First-principles data

crystal  space group  method  result
Sb5O7I  P21/c  r2SCANh  lattice parameter along the a axis 6.850 angstrom; b-axis length 12.960 angstrom; c-axis lattice parameter 13.647 angstrom; β angle 120.96 deg
orthorhombic yttrium tritelluride  Cmcm  vdW-DF-cx  lattice parameter along the a axis 4.297 angstrom; b-axis length 25.334 angstrom; c-axis lattice parameter 4.304 angstrom
monoclinic dithallium tritelluride  Cc  optB88-vdW  lattice parameter along the a axis 12.066 angstrom; b-axis length 6.815 angstrom; c-axis lattice parameter 10.396 angstrom; β angle 122.50 deg
hexagonal MnPtGa  P6$_{3}$/mmc  r2SCAN+D4  formation enthalpy -0.66 eV per atom